| Compound | System | Theory | Remark | Fermi-referenced Hf 4f binding energy of the solid minus the vacuum-referenced value for HfF4 gas [eV] |
|---|---|---|---|---|
| m-phase HfO2(010) film between TiN(001) contacts with 3.7 added oxygen atoms per square nanometer | Hf atom (bonded to 5 O at 1.94 to 2.27 Å and 1 F at 2.20 Å; bonded to the added F; 3.0 Å into the monoclinic HfO2(010) from the electrode's outer plane) at F on O's site (2.0 Å into the monoclinic HfO2(010) from the electrode's outer plane) in a stack | LAK ΔSCF on r2SCAN geometries | atoms' shifts narrowly missed their lab check; one small model of the interface; a final state screened by an electron from the metal, up to 1 eV under the poorly screened one; the oxide's binding energies are probably too high | -8.23 |
| HfO2 (amorphous) between the (110) faces of two tungsten electrodes | Hf atom (bonded to 5 O at 2.05 to 2.17 Å and 1 W at 3.32 Å; 2.7 Å into the amorphous HfO2 from the electrode's outer plane) in a stack | LAK ΔSCF on r2SCAN geometries | atoms' shifts narrowly missed their lab check; one small model of the interface; the stack has a lower, rebuilt form; a final state screened by an electron from the metal, up to 1 eV under the poorly screened one; the oxide's binding energies are probably too high | -8.97 |
| monoclinic HfO2(010) between Pt(111) electrodes | Hf atom (bonded to 6 O at 2.04 to 2.36 Å and 1 Pt at 2.73 Å; 2.5 Å into the monoclinic HfO2(010) from the electrode's outer plane) in a stack | PBEsol ΔSCF on r2SCAN geometries | atoms' shifts narrowly missed their lab check; one small model of the interface; the oxide's binding energies are probably too high | -9.16 |